First-principles data

Task: estimate the r²SCAN result for a film, in (110) orientation, of LaPtAs (about 7 Å thick, orientation given in the ordered crystal's axes, with gadolinium in place of the outermost lanthanum).
Answer: largest spin moment on one atom 7.086 μB

Task: estimate the PBEsol+U result for ilmenite NiTiO3 (space group R-3) (remark: not the ground state).
Answer: largest spin moment on one atom 1.787 μB
In the lab, NiTiO3 (R-3) shows an ordered moment of 2.3 μB (for Ni, neutron diffraction).

Q: What does PBEsol give for ferrous sulfate (space group Pmn2$_1$, No. 31) (remark: not the ground state)?
A: The largest spin moment on one atom is 3.458 μB.
Experimentally, FeSO4 (orthorhombic, Cmcm) has an ordered moment of 4.1 μB (for Fe, 4.2 K).

Q: What does HSE06 give for the (100) surface of CaMnFeSi2 (space group I-4m2) (3.8 Å film)?
A: The largest spin moment on one atom is 3.966 μB.

Task: estimate the TASK result for a silver substitutional on tungsten in scheelite-type barium tungstate (substitution level 1/8) (remark: doubtful: the run may have ended in a false, metastable or unconverged electronic or spin state).
Answer: largest spin moment on one atom 0.565 μB

Task: estimate the LDA (VWN) result for a 1T-Li$_2$NiO$_2$(0001) slab (thickness t = 14.8 Å).
Answer: largest spin moment on one atom 1.510 μB

Task: estimate the rVV10 result for a sheet of PuI3 (space group Cmcm) (2 layers).
Answer: largest spin moment on one atom 4.974 μB

Task: estimate the r²SCAN result for a bismuth substitutional on copper in triclinic copper tungstate (space group P$\bar{1}$, No. 2) (substitution level 1/4) (remark: not the ground state).
Answer: largest spin moment on one atom 0.531 μB